Computed values

We ran r2SCAN+rVV10 on the reaction HfCp(NMe2)3 → Hf(C5H5)(NMe2)2* + NMe2* (HfCp(NMe2)3 = (cyclopentadienyl)tris(dimethylamido)hafnium) on amorphous MoO3 slab with a surface OH density of 4.1 per nm², modeling the native oxide on molybdenum (1.46 nm² cell) (remark: one patch of a glass that a learned potential made) and found that its Bader partial charge on the reacting O atom in the transition-state structure is -1.02 e, its Bader partial charge on the reacting Mo atom in the transition-state structure is 2.70 e, its Bader partial charge on the reacting Hf atom in the transition-state structure is 2.39 e and its Bader partial charge on the reacting N atom in the transition-state structure is -1.16 e.
When the N(i) defect in Si (silicon) (charge 0, Cs symmetry) is calculated with RPBE at r2SCAN's lattice, the mean bond length d_N–Si from the defect N to its 3 nearest Si atoms (64-atom host supercell, 1×1×1 k-mesh) is 1.765 Å.
We ran rev-vdW-DF2 on the reaction MoH2(EtCp)2(g) + 14 O2(g) → Mo(s) + 14 CO2(g) + 10 H2(g) (remark: this method missed its lab check, putting depositions too far uphill) and found that its E_elec(products) − E_elec(reactants) is -54.11 eV, its reaction Gibbs energy at 200 °C with all gaseous species at partial pressures of 1 bar is -60.34 eV, its reaction Gibbs energy at 300 °C with all gaseous species at partial pressures of 1 bar is -61.36 eV and its reaction Gibbs energy at 400 °C with all gaseous species at partial pressures of 1 bar is -62.42 eV.
When bare monoclinic HfO2(-111) is calculated with HSE06+D3(BJ)//r2SCAN+rVV10 (remark: a thin slab's edges, which may be those of its other face), the valence band maximum relative to the vacuum level is -7.53 eV and the conduction band minimum relative to the vacuum level is -1.91 eV.
We ran LAK on r2SCAN geometries on an O atom (bonded to 1 In, 1 Ga and 1 Zn; 2.77 Å from the defect) at an O vacancy holding one H (charge -1; as H on metal; the missing O was bonded to 2 In, 1 Ga and 1 Zn; nearest metals Zn at 1.8 Å, In at 1.8 Å, Ga at 1.9 Å, In at 2.7 Å and Ga at 3.3 Å) in non-crystalline InGaZnO4 formed by cooling at 270 kelvin per picosecond (remark: such values missed their lab check; a learned potential made the glass; it may ionize in a larger cell; metals trap two of the electrons, and in HSE06 such forms are almost never as stable as charge +1; includes a lasting rearrangement of the glass) and found that its electric quadrupole coupling constant C_Q of the O-17 nucleus is 4.98 MHz.
We ran rev-vdW-DF2 on the reaction Al(CH3CH(CH2)CH3)3I* + TiI3* → Al(CH3CH(CH2)CH3)2I* + Ti(CH3CH(CH2)CH3)I3* on Al-terminated γ-TiAl(110) and found that its Al-C separation at the saddle point for the dissociating bond is 2.48 Å, its d(C–Ti) at the transition state for the incipient bond is 2.44 Å, its absolute value of the transition-state imaginary frequency, frozen slab is 247 cm^-1, its net adsorbate charge at the transition state from Bader analysis is -1.39 e and its zero-point energy contribution to the forward activation barrier is -0.02 eV.
We ran r2SCAN+rVV10 on AlMe2Cl adsorbed on bare hexagonal La2O3(0001) (coverage 0.83 per nm², intact) (remark: not checked against measurements) and found that its adsorption energy relative to ½ [AlMe2Cl]2 is -2.15 eV.
We ran DD-PBE0 on r2SCAN geometries on an added Co atom in a-SiO2 (charge +1, Fermi level at mid-gap, mean over cells' lowest sites) (remark: not checked against measurements; a learned potential made the glass) and found that its solution energy with a gas-phase Co atom as reference is -1.84 eV.
When AlB2 (aluminum diboride) (space group P6/mmm) is calculated with RPBE//rev-vdW-DF2 (remark: not checked against measurements), the ΔG_f(200 °C), harmonic approximation is -0.042 eV atom⁻¹, the ΔG_f(300 °C), harmonic approximation is -0.042 eV atom⁻¹ and the ΔG_f(400 °C), harmonic approximation is -0.042 eV atom⁻¹.
We ran RPBE on the Lu vacancy on Lu/Si-terminated CrB-type LuSi(001) (ideal cut) (remark: the same calculation in r2SCAN missed its lab check on pure metals' adatoms; this ideal face wouldn't be stable in equilibrium) and found that its diffusion barrier E_m along [100] is 1.59 eV and its effective diffusion barrier along [100], formation energy plus migration barrier, stoichiometric crystal at 300 °C is 2.44 eV.
We ran optB88-vdW//rev-vdW-DF2 on an adlayer of CO on Si-terminated PtSi(011) (axes b < a < c) (1.58 nm² cell) (remark: not checked against measurements; the surface itself rearranges; at best metastable in rev-vdW-DF2) and found that its mean energy of adsorption per adsorbed species at 7.6 nm⁻² (more negative = stronger binding, zero = unbound) is -0.57 eV and its mean energy of adsorption per adsorbed species at 10.8 nm⁻² (more negative = stronger binding, zero = unbound) is -0.36 eV.
We ran ωB97M-V/SMD//B3LYP-D4 with 12 explicit outer waters on aqueous [VF3(H2O)3] (octahedral, triplet) and found that its total intrinsic atomic orbital (IAO) charge on the outer waters is 0.16 e.
We ran r²SCAN on a suspended 1.08 nm diameter [100]-oriented nanowire of CoSi (cobalt monosilicide) (space group P213) (38 atoms per repeat, as Co19Si19) (remark: magnetic here, unlike the bulk, perhaps spuriously; functionals differ widely on its moments) and found that its highest atom-resolved magnetic moment is 1.22 μ_B, its lowest site magnetic moment (largest moment taken as positive) is -0.79 μ_B and its net magnetic moment per 38-atom cell (sum of atomic moments) is 9.46 μ_B.
When InGaZnO4 (R3m) with Zr on 6.25% of the Zn sites (7.7×10²⁰ cm⁻³) (crystal with Ga and Zn in separate layers, periodic array of neutral dopants, at the undoped r2SCAN lattice, no spin-orbit coupling) is calculated with TASK on r2SCAN geometries (remark: not checked against measurements), the mean energy E_d − E_v of the Zr-derived d level within the conduction band is 5.25 eV, the lower edge of the Zr d level in the conduction band relative to the VBM is 5.15 eV, the energy above the valence band edge of the top of the Zr d level in the conduction band is 5.47 eV, the occupied fraction of the conduction-band zirconium d level is 0.0 % and the proportion of the zirconium d level in the conduction band residing on zirconium is 62 %.
When a Ga atom (bonded to 4 O; 3.15 Å from the defect) at interstitial H (charge -1; as a hydroxyl; nearest metals In at 2.5 Å, In at 2.6 Å, In at 2.8 Å, Zn at 2.8 Å and Ga at 3.0 Å) in amorphous InGaZnO_x (In/Ga/Zn molar ratio 1/1/2) is calculated with r²SCAN (remark: not checked against measurements; a learned potential made the glass; metals trap two of the electrons, and in HSE06 such forms are almost never as stable as charge +1; includes a lasting rearrangement of the glass; without the cell's charged background, about 0.2 eV higher per unit of positive charge; with the core hole its sign may differ), the Ga 1s binding energy shift in the initial-state approximation, relative to the Ga mean in the pristine film is -0.25 eV and the initial-state Ga 1s core-level binding energy shift relative to the same atom in the defect-free structure is 0.18 eV.
We ran r2SCAN on r2SCAN+rVV10 geometries on reacted acetic acid (split into C2H3O2 (on In) and H (on O)) on adsorbate-free In2O3(111) in the bixbyite structure (coverage 0.56 per nm²) (remark: other products may be lower) and found that its adsorbate-induced vacuum level shift relative to the adsorbate-free surface is -0.46 eV.
When dissociative electron ionisation of an isolated SiHFClI molecule giving neutral SiHFCl, I⁺ and 2 outgoing electrons is calculated with B2GP-PLYP-D3(BJ)//ωB97X-D3(BJ) (remark: not checked against measurements), the reaction threshold energy from thermochemistry at 0 K is 13.49 eV.
We ran r2SCAN ΔSCF on r2SCAN+rVV10 geometries on a Mo atom (in Cl2MoO2; bonded to 2 O and 2 Cl, and to 2 Ru of the surface) of reacted MoO2Cl2 (split into Cl2MoO (on Al and Ru) and O (on Al and Ru)) on RuAl(110) (clean surface) (coverage 1.00 per nm²) (remark: its lab check passed, but had no case like this; its calibration, in a metal, may not carry over; other products may be lower; less sure for a transition metal in a compound) and found that its E_B(Mo 3d5/2) (E_F = 0, calibrated to one experimental line) is 229.34 eV.
When the reaction [C4H8O]* + Ru(PhEt)(Et-chd) → [C4H8O]Ru(PhEt)* + Et-chd (Ru(PhEt)(Et-chd) = (1-ethyl-1,4-cyclohexadiene)(ethylbenzene)ruthenium) at a full inhibitor layer of butanal (bound by butanal → C4H8O*; 0.9 per nm²) on amorphous Si3N4 with surface densities of 4.3 NH2 and 4.3 NH per nm² (1.16 nm² cell) is calculated with optB88-vdW//r2SCAN+rVV10 (remark: not checked against measurements; a spectator ligand has slipped on or left its metal; its edge-sharing tetrahedra may be unusually reactive; one patch of a glass that a learned potential made; the slab has a lower form), the reaction energy to the adsorbed products, relative to the separated reactants is 0.92 eV and the energy of the separated products relative to the separated reactants is 2.04 eV.
We ran HSE06-D3//r2SCAN+rVV10 on benzotriazole adsorbed on amorphous Si2N2O with 1.7 NH2, 3.4 OH and 3.4 NH per nm² (coverage 0.85 per nm², intact) (remark: not checked against measurements; one small patch, and a learned potential made the glass; the surface is metastable, as it has a lower form) and found that its E_ads (negative for stable adsorption) is -1.18 eV.
When an N atom (in CH3N; bonded to C, and to 3 Ru of the surface) of the adsorbed product of the step NMe2* → NMe* + CH3* (earlier: NMe2 is adsorbed alone) on uncovered (0001) face of ruthenium (coverage 0.99 per nm²) is calculated with RPBE ΔSCF on r2SCAN+rVV10 geometries (remark: not checked against measurements; the product may have lower forms), the core-level N 1s binding-energy shift (relative to N bonded to H and 2 C in gaseous HNMe2, after adding the adsorbate-free surface's work function) is -2.11 eV.
We ran transition-state theory on optB88-vdW//r2SCAN+rVV10 on Mo(CO)6 adsorbed on a full inhibitor layer of 1-hexyne (bound by BuCCH → C6H9* + ½ H2; 5.4 per nm²) on clean (110) facet of W (1.48 nm² cell) (remark: not checked against measurements; with estimated vibrations) and found that its base-10 logarithm of the rate constant for desorption of the intact molecule in s⁻¹ at 150 °C is 10.7, its base-10 logarithm of the rate constant for desorption of the intact molecule in s⁻¹ at 250 °C is 11.8 and its base-10 logarithm of the rate constant for desorption of the intact molecule in s⁻¹ at 350 °C is 12.5.
We ran transition-state theory on ωB97M-V//PBE0-D3(BJ) on the gas-phase reaction AlH2(NH2) → AlH + NH3 (remark: not checked against measurements; the program warned about an electronic state) and found that its log10 k∞ (s⁻¹) at 200 °C is -19.8, its log10 k∞ (s⁻¹) at 300 °C is -13.9 and its log10 k∞ (s⁻¹) at 400 °C is -9.8.
When gaseous PH2Br (name: bromophosphine) is calculated with binary-encounter-Bethe (BEB) theory on Hartree-Fock orbitals with an ωB97M-V threshold (remark: not checked against measurements), the total EI cross section (70 eV) is 8.30 Å², the total EI cross section (100 eV) is 7.72 Å², the total EI cross section (200 eV) is 5.72 Å², the total EI cross section (500 eV) is 3.18 Å² and the total EI cross section (1000 eV) is 1.88 Å².
We ran r2SCAN ΔSCF on r2SCAN+rVV10 geometries on an N atom (in C6H18HfN3; bonded to 2 C and Hf) of the adsorbed product of the step Hf(NMe2)4 → Hf(NMe2)3* + NMe2* on bare wurtzite ZnO(10-10) (coverage 0.75 per nm²) (remark: not checked against measurements; the product may have lower forms) and found that its core-level shift (CLS) of N 1s referenced to the N atom with 2 C and one Hf as nearest neighbors in an isolated Hf(NMe2)4 molecule is -0.09 eV, its initial-state N 1s binding energy shift (vs. N bound to 2 C and Hf in gaseous TDMAH) is 0.92 eV and its part of the N 1s core-level shift arising from screening of the core hole, referenced to N bonded to 2 C and Hf in tetrakis(dimethylamino)hafnium vapor is -1.01 eV.
When an O atom (neighbours In at 2.05 Å (which has 5 O), In at 2.06 Å (5 O), In at 2.14 Å (5 O)) in amorphous InZnO_x (In/Zn = 5/1) (defect-free, quenched sample 2) is calculated with r²SCAN (remark: not checked against measurements; a learned potential made the glass), the O 1s binding energy shift in the initial-state approximation, relative to the O mean in the pristine film is -0.33 eV.
We ran r2SCAN+rVV10 on rutile TiO2 with 1 Al for Ti and 1 Cl for O in 8 formula units (lowest arrangement found, stress-free, space group Cm) (remark: not checked against measurements) and found that its calculated electronic band gap is 2.5 eV.
When the gas-phase dissociative electron attachment e⁻ + 1,2,4,5-C6H2F4 → C6H2F3⁻ (SMILES Fc1[c]cc(F)c(F)c1) + F (parent molecule: 1,2,4,5-tetrafluorobenzene) is calculated with r2SCAN-D4//ωB97X-D3(BJ) (remark: not checked against measurements), the reaction threshold energy from thermochemistry at 0 K is 3.24 eV.
When one HCl molecule in a-SiO2 with a low mass density (at one cell's bottleneck, in a ring of 8 Si and 8 O atoms, centred 2.79 Å from the nearest atom of the undisturbed glass, closest contact H to O 1.77 Å) is calculated with r2SCAN on r2SCAN+rVV10 geometries (remark: not checked against measurements; the glass is a bond-switching model; the top is approximate, as no saddle converged), the energy barrier for permeation from the gas phase to the highest saddle point on the most favourable path through the glass is 0.14 eV and the percolation barrier for diffusion through the glass, measured from the deepest site is 0.37 eV.
When Ni substituting for Al at the coincidence interface of NiAl(110) with bcc Ta(110) (one antisite atom per 0.70 nm², matched at 2:3 surface cells, rotated by 0°, Ta strained by 0.1% and 0.1%) is calculated with r²SCAN (remark: not checked against measurements; an idealized interface, with no sites tried inside the Ta; the conductor would break within itself first), the surface segregation energy of an antisite defect in bulk NiAl to the NiAl fracture surface, negative if bound is 0.03 eV.
We ran LC-ωPBE-D3(BJ)/SMD//B3LYP-D4 with no outer waters on the aqueous equilibrium [In(H2O)6]³⁺ + C6H6NO6³⁻ ⇌ [In(C6H6NO6)(H2O)3] + 3 H2O (ligand, in any protonation state: nitrilotriacetate) (remark: the same calculation in ωB97M-V/SMD missed its lab check; the method's mean absolute error on like measurements is 8.8 log units) and found that its log₁₀ K_bind (25 °C) is 44.5.
When the aqueous Ge(GeH3)(SiH3)(OH)-SiH3 + OH⁻ reaction (Ge–Si cleavage, SiGe cluster model) (3 further explicit waters, etchant at 1 mol/L, an alternative to the lowest path found, direct path with no adduct) is calculated with ωB97M-V/C-PCM//B3LYP-D4 (remark: this method missed its lab check; rough, as a constrained structure stands in for a saddle; ωB97M-V's barriers for Ge and SiGe are far above those from measured etch rates), the ΔG‡ at 25 °C (maximum rise in G from the reactants or any prior minimum) is 87.5 kJ/mol.